DFT results

## InZn2CuS4 (I-4)
HSE06 hybrid DFT results
formation energy per atom: -0.80 eV per atom

## praseodymium oxysulfide (P63/mmc)
HSE06 hybrid DFT results
remark: 4f levels left out
theoretical energy gap: 3.74 eV

## CoCu2Ga2 (I4/mmm), (105) surface
r2SCAN meta-GGA results
WF: 4.74 eV

## PdCs2I2Cl4 (I4/mmm)
r2SCAN+rVV10 results
ρ: 4.43 g/cm3
ΔE vs. competing phases: -27 meV/atom
E_coh per atom: 2.94 eV per atom

## LiLaPt2O4 (P42/mmc)
r2SCAN meta-GGA results
ρ: 9.96 g/cm3
ΔE vs. competing phases: 57 meV/atom
E_coh per atom: 5.37 eV per atom

## TaNi2Bi3O9 (P3c1)
r2SCAN+U results
cell volume per atom: 12.9 Å^3/atom

## lead zirconate (P4/nmm), (001) slab
r2SCAN meta-GGA results
ionisation energy: 4.88 eV

## Al2Li (P63/mmc)
isotropic Eliashberg theory in r2SCAN results
isotropic Eliashberg Tc (r2SCAN): 0.8 K

## ScFeCaO4 (P21/m), (201) slab
r2SCAN+U results
remark: may be polar
γ_surf: 1.49 J m⁻²

## CuCsPTeSe2 (P21/c)
r2SCAN meta-GGA results
cell volume per atom: 30.8 Å^3/atom

## Cu4SrRaO8 (Pmmm)
r2SCAN meta-GGA results
κph,a (300 K, r2SCAN BTE): 21.46 W m⁻¹ K⁻¹
κL along b at room temperature (r2SCAN, phonon BTE): 2.23 W m⁻¹ K⁻¹
lattice thermal conductivity along [001] at room temperature obtained by solving the BTE with r2SCAN force constants: 2.88 W m⁻¹ K⁻¹
phonon mean-free-path at a normalised accumulated thermal conductivity of 0.5 at room temperature (Peierls–Boltzmann equation, r²SCAN): 10.9 nm
isotope-pure κph at room temperature, averaged over directions (BTE, r2SCAN): 9.01 W m⁻¹ K⁻¹
r2SCAN BTE 4ph share of heat-carrying phonon scattering at room temperature: 10.1 %

## hafnium tritelluride (P21/m)
Eliashberg theory (on r2SCAN's linear response, with PBEsol's spin-orbit correction) results
Sommerfeld coefficient γ (r2SCAN, SOC-corrected where applicable): 5.07 mJ/(mol K²)
r2SCAN superconducting critical temperature from the anisotropic Eliashberg equations with any spin–orbit coupling (SOC) correction applied: 3.7 K
electron-phonon coupling strength: 0.60
Tc (isotropic Migdal–Eliashberg): 1.6 K
clean-limit λL (r2SCAN, SOC-corrected where applicable): 82 nm
ξ0 (clean limit, r2SCAN + any SOC correction): 300 nm

## Hf3NdS6 (I41/amd)
r2SCAN+rVV10, for the best-conducting or the mean polarisation results
first plasmon energy Ep (best-conducting or mean polarisation): 1.85 eV

## CsRbHfO3 (Pnma)
r2SCAN+rVV10 results
formation energy per atom: -2.77 eV per atom

## tin monosulfide (Pnma)
HSE06+D3 results
remark: with a line 89% as strong at 186 cm⁻¹
frequency ω of the mode with the highest IR intensity at the HSE06 level: 161 1/cm

## Ti3ScC4 (Pm-3m)
r2SCAN meta-GGA results
cell volume per atom: 10.7 Å^3/atom